compound, case, theory, remark, result
"hydroxylated α-Al2O3(0001), with 15.3 bridging OH per nm²", "Al atom (bonded to 4 Cl) of intact adsorbed Al2Cl6, coverage 0.73 per nm²", PBEsol ΔSCF on r2SCAN+rVV10 geometries, "not checked against measurements; partly dissociated, with a bond stretched by over 18%", Al 2p3/2 binding energy shift relative to Al bonded to 4 Cl in gas-phase Al2Cl6 -3.79 eV
AlN(0001) with 3/4 ML of F (1 ML = one per top-layer Al atom), "surface Al atom (bonded to 3 N; 2.0 Å below the adsorbate-free surface's top heavy atom) beside intact adsorbed acetylacetone (enol), coverage 1.00 per nm²", HSE06 ΔSCF on r2SCAN+rVV10 geometries, "its lab check passed, but had no case like this; the slab has an unscreened polarization field; the slab's own field lowers the top's lines by roughly 0.55 eV against the substrate's; a bond of the surface opens", Al 2p3/2 CLS relative to the substrate component 0.75 eV